Computed values

[r²SCAN] Sr₃Mg in Pm3̄m, No. 221: heat of formation = 0.1 eV atom⁻¹
[HSE] LaGaTeO₆ in P312, No. 149: heat of formation = -2.1 eV atom⁻¹
[r2SCAN+rVV10] PdBr₂F in Immm, No. 71: heat of formation = -0.7 eV atom⁻¹
[r2SCAN+rVV10] zinc hydroxyfluoride (Zn(OH)F) in R3m, No. 160: heat of formation = -1.8 eV atom⁻¹